First-principles data

Calculations on the reaction Ir(CH3C(O)CHC(CH2)O)(CO)2* → Ir(CO)2* + CH3C(O)CHC(CH2)O* on Si-terminated IrSi(011) (axes b < a < c) with harmonic transition-state theory on optB88-vdW//rev-vdW-DF2 (remark: the same calculation in rev-vdW-DF2 missed its lab check on barriers; a bond is so stretched that an adsorbate may be little more than its pieces) yield a log10 of the forward rate constant in s⁻¹ (200 °C) of 8.0, a log10 of the forward rate constant in s⁻¹ (300 °C) of 8.8 and a log10 of the forward rate constant in s⁻¹ (400 °C) of 9.3.
With LAK on r²SCAN geometries, we obtain for an O atom (bonded to 1 In and 3 Ga at 1.88 to 2.34 Å) in amorphous In-Ga mixed oxide with a molar In-to-Ga ratio of 1:1 (pristine, quenched model 3) (remark: such values missed their lab check; a learned potential made the glass; the sign means little, as η is near 1) a quadrupole coupling C_Q of ¹⁷O of -3.12 MHz.
Calculations on gaseous TiCl (name: titanium monochloride) with ωB97M-V//ωB97X-D3(BJ) yield a ground-state spin multiplicity of 4.
With r²SCAN, we obtain for Ru at an interstitial site (Ru(i)) in yttrium aluminum garnet (Y3Al5O12) (remark: the spin is unsure; a lower state may be missing) a unpaired electrons (charge +5) of 3, a unpaired electrons (charge +4) of 2, a unpaired electrons (charge +3) of 1, a unpaired electrons (charge +2) of 0.0, a unpaired electrons (charge +1) of 1 and a unpaired electrons (charge 0) of 0.0.
Calculations on the gas-phase reaction YH3 → YH2 + H with ωB97M-V//PBE0-D3(BJ) (remark: not checked against measurements) yield a bond dissociation enthalpy at 298 K of 306.0 kJ/mol, a Gibbs energy of reaction at 298 K and 1 bar of 274 kJ/mol, a Gibbs energy of reaction at 500 K and 1 bar of 252 kJ/mol and a Gibbs energy of reaction at 700 K and 1 bar of 230 kJ/mol.
With scalar-relativistic Hartree-Fock, we obtain for an isolated neutral H–P atom pair (lowest electronic state found, relative to the separated-atom limit) (remark: not checked against measurements) an interaction energy (1.2 Å apart) of -1.553 eV.
With r²SCAN+rVV10, we obtain for defective SrHfO3 in the perovskite structure with 1 O vacancy and 2 Hf-site Al per 8 f.u. (lowest arrangement found, stress-free, space group Amm2, pseudocubic axes a ≤ b ≤ c) (remark: not checked against measurements) a lattice constant a of 3.999 Å, a lattice constant b of 3.999 Å, a lattice constant c of 4.029 Å, a volume per formula unit of 64.45 Å³, a mean bond angle at the anions that join octahedra of 160.3 degrees and a largest deviation of a cell angle from 90° of 0.1 degrees.
Calculations on a germanium–silicon divacancy (VGe–VSi) in zincblende Si0.5Ge0.5 (F-43m, cubic) (an ordered alloy, charge -3, spin 1/2, about C1 symmetry, nucleus: Ge with 3 Si at 2.43 to 2.45 Å, 3.3 Å from the atom with the most spin) with PBEsol on HSE06 geometries (remark: sensitive to the k-mesh; rough, as it's sensitive to the k-mesh; the isotropic part lacks core polarization) yield an isotropic ⁷³Ge hyperfine coupling a of -4.63 MHz and an axial ⁷³Ge hyperfine coupling b (A∥ = a + 2b) of -0.12 MHz.
Calculations on the elementary step CH2CHNH2* → CH2CHNH* + H* at the Al/Ni-terminated (110) surface of NiAl with harmonic transition-state theory on r²SCAN+rVV10//rev-vdW-DF2 (remark: the same calculation in rev-vdW-DF2 missed its lab check on barriers) yield a log10 of the forward rate constant in s⁻¹ (200 °C) of 5.5, a log10 of the forward rate constant in s⁻¹ (300 °C) of 6.8, a log10 of the forward rate constant in s⁻¹ (400 °C) of 7.7, a log10 of the backward rate constant in s⁻¹ (300 °C, per site at unit coverages) of 3.3 and a log10 of the reaction probability per collision from the gas (300 °C) of -2.0.
Calculations on a C atom occupying an O lattice site (CO) in beta-Ga2O3 (C2/m, monoclinic) (defect charge 0, O site with coordination number 3, local symmetry Cs) with RPBE at r²SCAN's lattice yield a bond length C-O (at the defect) of 1.601 Å.
With optB88-vdW//r²SCAN+rVV10, we obtain for the reaction MoF6 → MoF5* + F* at a full inhibitor layer of trimethoxy(propyl)silane (bound by Si(nPr)(OMe)3 + H* → SiC5H13O2* + CH4O; 2.8 per nm²), less one molecule per cell, on a-SiO2 (4.1 OH/nm²) (supercell area of 1.45 nm²) (remark: not checked against measurements; a product has no bond to the surface, and might desorb; one patch of a glass that a learned potential made; the slab has a lower form) a reaction energy (from the separated reactants to the adsorbed products) of -1.36 eV.
With r²SCAN + Boltzmann transport with a constant mean free path, we obtain for Cu2TiAl (Fm-3m, cubic) (r2SCAN-optimized geometry) (remark: not checked against measurements) a transverse orbital magnetoresistance Δρ/ρ (averaged over three axes, with field times mean free path at 100 T nm) of 0.16 %, a transverse orbital magnetoresistance Δρ/ρ (averaged over three axes, with field times mean free path at 1000 T nm) of 9.3 %, a longitudinal orbital magnetoresistance Δρ/ρ (averaged over three axes, with field times mean free path at 100 T nm) of 0.26 % and a longitudinal orbital magnetoresistance Δρ/ρ (averaged over three axes, with field times mean free path at 1000 T nm) of 14 %.
With r²SCAN+rVV10 in VASP, we obtain for acetylacetone (enol) adsorbed on bare Cu(100) (coverage 0.99 per nm², intact) (remark: this method missed its lab check) an adsorption energy (negative if bound) of -0.97 eV.
Calculations on interstitial S diffusion in TiSi2 (Fddd, orthorhombic) (along [001], the direction of fastest diffusion (a ≤ b ≤ c), at the energy minimum S displaces one Si atom and sits on its lattice site) with PBEsol + harmonic transition-state theory on rescaled r²SCAN geometries and vibrations (remark: not checked against measurements; most of the impurity would be trapped at vacancies, so a measured diffusivity would be lower) yield a log10 of the diffusivity in m²/s (100 °C) of -20.0, a log10 of the diffusivity in m²/s (400 °C) of -13.9, a log10 of the diffusivity in m²/s (800 °C) of -11.1, an activation energy of diffusion (Arrhenius slope at 400 °C) of 1.02 eV and a log10 of the diffusion prefactor D0 in m²/s (400 °C) of -6.3.
Calculations on a pair made of a Mg atom occupying a Zn lattice site and a vacant Zn site (MgZn–VZn) in ZnO (charge 0, spin 1, about C1 symmetry, nucleus: Zn with 4 O at 1.93 to 2.01 Å, 2.01 Å from the atom with the most spin) with PBEsol on HSE06 geometries yield a quadrupole coupling eQVzz/h of ⁶⁷Zn of 7.97 MHz and a net spin on the atom (in its Voronoi cell) of 0.019 electrons.
Calculations on a Ga atom (neighbours O at 1.81, 1.83 and 1.87 Å; nearest metal Zn at 2.77 Å; 1.87 Å from the defect) with the most spin in its sphere at an O vacancy (charge +1; the missing O was bonded to 1 In, 1 Ga and 2 Zn; nearest metals Ga at 1.9 Å, Zn at 1.9 Å, In at 2.1 Å, Zn at 2.4 Å and In at 3.3 Å) in amorphous oxide with a metal composition of In:Ga:Zn = 1:1:2 with r²SCAN (remark: a learned potential made the glass; it may ionize in a larger cell; this form is never the stable one in HSE06) yield a net s spin on the atom (in its PAW sphere) of 0.053 electrons, a net p spin on the atom (in its PAW sphere) of 0.075 electrons and a net d spin on the atom (in its PAW sphere) of 0.013 electrons.